formula  symmetry  system  theory  remark  result
a-GaZnO (Ga:Zn = 1:2)  -  Zn atom (bonded to 4 O; 2.57 Å from the defect) at interstitial H (charge -1; as a hydroxyl; nearest metals Zn at 2.5 Å, Zn at 2.6 Å, Ga at 2.7 Å, Zn at 2.7 Å and Ga at 2.7 Å)  r²SCAN  not checked against measurements; a learned potential made the glass; metals trap two of the electrons, and in HSE06 such forms are almost never as stable as charge +1; includes a lasting rearrangement of the glass; without the cell's charged background, about 0.2 eV higher per unit of positive charge; with the core hole its sign may differ  initial-state Zn 1s binding-energy shift (relative to its element's mean in the defect-free film) 0.30 eV; initial-state Zn 1s binding-energy shift (relative to the same atom without the defect) 0.26 eV
amorphous 2:3:1 indium-gallium-zinc oxide  -  Zn atom (bonded to 4 O; 3.79 Å from the defect) at an O vacancy (charge 0; the missing O was bonded to 2 In and 2 Ga; nearest metals Ga at 1.7 Å, In at 1.9 Å, Ga at 2.6 Å, In at 2.7 Å and Ga at 3.6 Å)  r²SCAN  not checked against measurements; a learned potential made the glass; with the core hole its sign may differ  initial-state Zn 1s binding-energy shift (relative to its element's mean in the defect-free film) -0.24 eV; initial-state Zn 1s binding-energy shift (relative to the same atom without the defect) 0.04 eV
F-43m phase of BAs with S-for-As substitution at 6.25% of the As positions (doping level 2.3×10²¹ cm⁻³)  -  neutral dopants in a periodic supercell, undoped r2SCAN lattice parameters, without SOC  HSE06 on r2SCAN geometries  this method missed its lab check  optical effective mass (undoped host with as many electrons in rigid bands) 0.392 m_e; unscreened plasma energy (undoped host with as many electrons in rigid bands) 2.83 eV
gaseous Se(OEt)2  -  name: diethoxoselenium  G0W0@ωB97X-D3(BJ)//ωB97X-D3(BJ)  -  binding energy of occupied level 7 (counted from the highest, with levels of like energy grouped) 14.8 eV; binding energy of occupied level 8 (counted from the highest, with levels of like energy grouped) 15.2 eV; binding energy of occupied level 9 (counted from the highest, with levels of like energy grouped) 16.1 eV; binding energy of occupied level 10 (counted from the highest, with levels of like energy grouped) 16.5 eV; binding energy of occupied level 11 (counted from the highest, with levels of like energy grouped) 16.8 eV; binding energy of occupied level 12 (counted from the highest, with levels of like energy grouped) 19.8 eV
amorphous 2:1:3 indium-gallium-zinc oxide  -  Ga atom (bonded to 4 O; 3.21 Å from the defect) at an O vacancy holding one H (charge +1; as H on metal; the missing O was bonded to 3 In; nearest metals In at 2.1 Å, In at 2.2 Å, In at 2.6 Å, Ga at 2.7 Å and Ga at 3.2 Å)  LAK on r2SCAN geometries  such values missed their lab check; a learned potential made the glass  quadrupole coupling C_Q of ⁷¹Ga -22.2 MHz
tantalum  Im-3m  W_Ta at the 71° mixed 1/2⟨111⟩ dislocation, b = 1/2⟨111⟩, line direction ⟨111⟩, slip plane (110), defect spacing of 8.5 Å along the line  PBEsol  -  distance from W to its nearest atom (at the core) 2.68 Å; Löwdin charge of W (at the core) 0.12 e; distance of its best site from the core's centre 3.0 Å; excess Voronoi volume of its best site in the clean core -4.0 %
CHCC adsorbed on Al/Co-terminated CoAl(110) precovered with 6.6 O per nm²  -  0.91 nm² cell  rev-vdW-DF2  this method missed its lab check on clean surfaces  formation energy (against CH4(g) and H2(g)) 4.17 eV; change in adsorption energy from the clean surface (positive if weaker) -0.22 eV
Si-doped InN (P63mc, 2.78% of In sites substituted, 8.9×10²⁰ cm⁻³)  -  neutral dopants in a periodic supercell, undoped r2SCAN lattice parameters, without SOC  HSE06 on r2SCAN geometries  not checked against measurements  Fermi level above the conduction band edge (undoped host with as many electrons in jellium) 1.596 eV
amorphous 2:1:2 indium-gallium-zinc oxide  -  O atom (bonded to 2 In, 1 Ga and 1 Zn; 2.97 Å from the defect) at an O vacancy holding one H (charge -1; as H on metal; the missing O was bonded to 2 In and 2 Zn; nearest metals In at 2.0 Å, Zn at 2.0 Å, In at 2.1 Å, Zn at 2.3 Å and Ga at 3.4 Å)  HSE06 on r2SCAN geometries  such values missed their lab check; a learned potential made the glass; it may ionize in a larger cell; metals trap two of the electrons, and in HSE06 such forms are almost never as stable as charge +1  quadrupole coupling C_Q of ¹⁷O 1.86 MHz
amorphous In-Ga oxide (In:Ga = 2:1)  -  O atom (bonded to 3 In and 1 Ga; 2.35 Å from the defect) at an O vacancy (charge +2; the missing O was bonded to 2 In and 2 Ga; nearest metals In at 2.1 Å, Ga at 2.2 Å, In at 2.2 Å, Ga at 2.5 Å and Ga at 3.7 Å)  r²SCAN  not checked against measurements; a learned potential made the glass; without the cell's charged background, about 0.2 eV higher per unit of positive charge; with the core hole its sign may differ  initial-state O 1s binding-energy shift (relative to its element's mean in the defect-free film) 0.66 eV; initial-state O 1s binding-energy shift (relative to the same atom without the defect) 0.49 eV
adsorbed CH3CH2O on Mo(110) with preadsorbed CO at 10.7 per nm²  -  periodic surface cell of 1.12 square nanometres  r2SCAN+rVV10//rev-vdW-DF2  the same calculation in rev-vdW-DF2 missed its lab check on clean surfaces  formation energy (against CH4(g), H2O(g) and H2(g)) 0.58 eV; change in adsorption energy from the clean surface (positive if weaker) 0.72 eV
free-standing Hf0.5Zr0.5O2 slab (parent phase: polar orthorhombic Pca21, orientation: (011), cation layers: 12)  -  spontaneous polarization along c, Hf/Zr/Hf/Zr plane sequence, 1 OH⁻/37 Å² added to the + face, 1 H⁺/37 Å² to the − face  r2SCAN on r2SCAN+rVV10 geometries  not checked against measurements; the bare film is only metastable  energy change from the bare film (per pair of charges put on the faces, taking up H2O, negative if favorable) -3.881 eV